Computed values

r²SCAN predicts that Rb₃Au₃In (space group C2/m, No. 12) has a shear modulus of 9 GPa and a Young's modulus of 24 GPa.